DFT results

Compound	Symmetry	System	Functional	Remark	Result
NbF + O⁻ channel of DEA to gaseous NbOF	-	-	ωB97M-V//ωB97X-D3(BJ)	not checked against measurements; unsure, as CCSD(T) disagrees	thermodynamic threshold (T = 0 K) 5.88 eV
gas-phase reaction BiH2(CF3) → BiH + CHF3	-	-	CCSD(T)//PBE0-D3(BJ)	not checked against measurements; the products need a change of spin	ΔH‡_298K for a single step 163.4 kJ mol⁻¹
interstitial H in amorphous Ga-Zn oxide (Ga:Zn = 1:5)	-	Fermi level at the conduction band minimum, against ½H2	HISS	a learned potential made the glass; the activation energy is too high, to judge by measurements	standard deviation across samples of the minimum formation energy plus long-range diffusion barrier, charge +1 0.09 eV
Mn dopant at the coincident-lattice interphase boundary between Cu(111) and body-centred cubic Ta(110)	-	substituted for Cu at a distance of 3.1 Å from the interface, solute areal density 1/(0.78 nm²), lattice-matched with 14:10 surface cells at a relative rotation of 10.2°, Ta lattice strained 3.1% and -2.7%	DFT-r2SCAN	not checked against measurements; an idealized interface, with no sites tried inside the Ta	impurity segregation energy with respect to the substitutional position in bulk Cu (negative = attractive) -0.10 eV
a bilayer of WSSe (S-W-Se from the bottom) on WSSe (Se-W-S from the bottom) sliding from AbA BaB to AbA CbC stacking	-	sites lettered from the bottom, anions in capitals	optB86b-vdW	not checked against measurements; sensitive to the choice of valence shells	interlayer binding energy for AbA BaB stacking 24.81 meV/Å^2; activation energy for sliding away from AbA BaB stacking 19.51 meV per unit cell; sliding energy barrier per unit area from AbA BaB stacking 2.157 meV/Å^2; energy barrier for sliding out of the AbA CbC configuration 7.83 meV per unit cell; ideal interlayer shear strength for sliding from AbA BaB stacking 500 MPa
gas-phase dissociative electron attachment e⁻ + TaF5(NCMe) → TaF4(NCMe)⁻ + F	-	NCMe: acetonitrile	ωB97M-V//ωB97X-D3(BJ)	not checked against measurements	thermodynamic threshold (T = 0 K) 4.36 eV
gaseous EtCp	-	name: ethylcyclopentadienyl radical	binary-encounter-Bethe (BEB) theory on Hartree-Fock orbitals with an ωB97M-V threshold	not checked against measurements; its ionization threshold is unsure	electron energy E_max at peak ionization cross section 74 eV
gaseous SiMe2I2	-	name: diiododimethylsilane	ωB97X-D3(BJ)	-	net atomic charge of silicon in the Hirshfeld scheme 0.29 e; Hirshfeld charge on each CH3 ligand -0.06 e; Hirshfeld charge on each I atom -0.09 e
otherwise hydrogen-covered silicon (110) surface	-	reaction P(SiH3)3(g) → P(SiH3)2* + SiH3* (dissociative adsorption) at two bonded surface atoms (bare Si and bare Si), slab model with a 1.25 nm² lateral cell	r²SCAN+rVV10	-	length of the newly formed P-Si bond in the product 2.29 Å; d(Si-Si) of the new bond, product 2.37 Å
amorphous InGaZnO4	-	O atom (bonded to 2 Ga and 1 Zn; 3.29 Å from the defect) at an O vacancy holding one H (charge -1; as H on metal; the missing O was bonded to 1 Ga and 2 Zn; nearest metals Zn at 1.9 Å, Ga at 2.0 Å, Zn at 2.1 Å, Ga at 2.6 Å and Zn at 2.9 Å)	HSE06 on r²SCAN geometries	such values missed their lab check; a learned potential made the glass; metals trap two of the electrons, and in HSE06 such forms are almost never as stable as charge +1; includes a lasting rearrangement of the glass	C_Q (e²qQ/h) of ¹⁷O 5.15 MHz
zinc blende SiGe	-	Siᵢ, an ordered alloy, charge +2, atom: Ge with 5 Si at 2.40 to 2.85 Å, 2.9 Å from the defect	PBEsol ΔSCF on r²SCAN geometries	such values missed their lab check; one k-point can split like atoms by about 0.3 eV	Ge 2p core-level binding energy shift from the defect-free crystal 0.66 eV
Si substituting for Mo at the coincidence interface of tetragonal MoSi2(110) with N-terminated wurtzite AlN(000-1)	-	one antisite atom per 0.71 nm², matched at 4:9 surface cells, rotated by 0.1°, AlN strained by -2.8% and -3.1%	RPBE	not checked against measurements; an idealized interface, with no sites tried inside the AlN	segregation energy at the most stable site, relative to a substitutional site in bulk MoSi₂ (negative = favorable segregation) -4.46 eV
hexagonal La2O3	P-3m1	Fe on La's site, in its lowest form at each charge	DFT-r2SCAN	the supercell may bias an open shell's anisotropy; not checked against measurements	lowest principal value of the force dipole tensor at defect charge q = 0 (positive when it dilates the crystal) -7.9 eV; intermediate eigenvalue of the elastic dipole tensor in charge state 0 (positive for lattice expansion) -7.8 eV; P_1 in the 0 charge state (elastic dipole principal values ordered P_1 ≥ P_2 ≥ P_3, positive for dilatation of the crystal) 0.7 eV
adsorbed O atom on Al₃Sc(111) with mixed Al–Sc termination	-	lowest-energy site at a coverage of 1.1 O/nm²	rev-vdW-DF2	this method missed its lab check on pure metals	ΔE_O = E(O*) − E(*) − [E(H₂O, gas) − E(H₂, gas)] -2.27 eV
PtAl	P213	free-standing 1.13 nm thick (111) film, 16 atomic layers, unlike faces with the top one Pt-terminated and cut 0.87 Å above the next Al layer, 300 K, current along [10-1], by projection on atomic spheres	DFT-r2SCAN	-	layer-resolved ballistic conductance fraction (layer 1 from the top, Pt plane) 5.8 %; layer-resolved ballistic conductance fraction (layer 2 from the top, Al plane) 3.7 %; layer-resolved ballistic conductance fraction (layer 3 from the top, Pt plane) 16.2 %; layer-resolved ballistic conductance fraction (layer 4 from the top, Al plane) 0.6 %; layer-resolved ballistic conductance fraction (layer 5 from the top, Pt plane) 7.3 %; layer-resolved ballistic conductance fraction (layer 6 from the top, Al plane) 2.4 %
an isolated pair of neutral Ba and Ta atoms	-	lowest electronic state found, relative to the separate atoms	scalar-relativistic LDA	not checked against measurements	interatomic potential at 0.9 Å 483.7 eV; interatomic potential at 1 Å 307.0 eV; interatomic potential at 1.1 Å 197.6 eV
α-quartz SiO₂(0001) at a coverage of 9.7 F nm⁻²	-	etch step (*O)2SiF2 + HCl(g) → (*O)SiClF2 + *OH (HCl breaking the Si-O back bond), simulation box with 1.44 nm² in-plane area	HSE06-D3(BJ)//r²SCAN+rVV10	not checked against measurements	E_ads of the reactant (negative if bound) -0.20 eV; energy of reaction (infinitely separated reactants to product) 0.60 eV; reaction energy from separated reactants to product at the most favorable site found 0.18 eV
oxidative addition reaction CuCl + SiH₂Cl₂ → Cu(SiH₂Cl)Cl₂ in the gas phase	-	-	ωB97M-V//ωB97X-D3(BJ)	-	κ(Eckart, 100 °C) at the highest triplet-path TS 1; κ(Eckart, 200 °C) at the highest triplet-path TS 1; κ(Eckart, 300 °C) at the highest triplet-path TS 1; κ(Eckart, 400 °C) at the highest triplet-path TS 1
AuLu₂	Pnma	r2SCAN-optimized geometry with lattice parameters b < a < c	DFT-HSE06	-	a-axis ρ₀λ figure of merit in the constant-mean-free-path approximation 53.2 ×10⁻¹⁶ Ω m²; (ρ₀λ)_b, constant mean free path 25.8 ×10⁻¹⁶ Ω m²; resistivity–mean free path product for transport along c, constant-λ approximation 42.8 ×10⁻¹⁶ Ω m²; product of bulk resistivity and electron mean free path ρ_0λ (constant λ, conductivity averaged over directions) 37.1 ×10⁻¹⁶ Ω m²
NH₂ on Rh(111) with 2.0 preadsorbed CH₂CHCH₂ per nm²	-	slab area 1.01 × 10⁻¹⁴ cm² per cell	r²SCAN+rVV10//rev-vdW-DF2	the same calculation in rev-vdW-DF2 missed its lab check on clean surfaces; the slab's lower magnetic state isn't used	formation energy referenced to gas-phase NH₃ and H₂ -0.48 eV; coverage-induced change in adsorption energy from the clean surface (positive if weaker) 0.09 eV
Hf₀.₅Zr₀.₅O₂ in the centrosymmetric orthorhombic Pbcn structure with niobium substituting for 12.5% of the cations and nitrogen for 6.25% of the anions	-	σ = 0, single SQS configuration, Hf₁₄Zr₁₄Nb₄O₆₀N₄	DFT-r2SCAN	not checked against measurements	ΔE vs. Pca2_1 30.4 meV per formula unit
gas-phase dissociative electron attachment e⁻ + Si(NMe2)3(OEt) → Si(NMe2)2(OEt) + NMe2⁻	-	-	PBE0-D3(BJ)//ωB97X-D3(BJ)	not checked against measurements	thermodynamic threshold (T = 0 K) 3.66 eV
gas-phase dissociative electron attachment e⁻ + Zn(allyl)Me → Zn(allyl)⁻ + CH3	-	-	ωB97M-V//ωB97X-D3(BJ)	not checked against measurements	thermodynamic threshold (T = 0 K) 1.89 eV
Cl on the Ni site at the (111) twin boundary in MnP-type NiSi	-	solute coverage 2.63 atoms/nm²	r²SCAN + Landauer transport	this method missed its lab check on pure metals' clean boundaries; may not be converged	solute-induced increase in specific grain boundary resistance 0.41 fΩ m²; area-normalized resistance 1.96 fΩ m²; average electron reflection coefficient 54.6 %; ballistic Landauer conductance per unit area 0.2781 ×10¹⁵ S/m²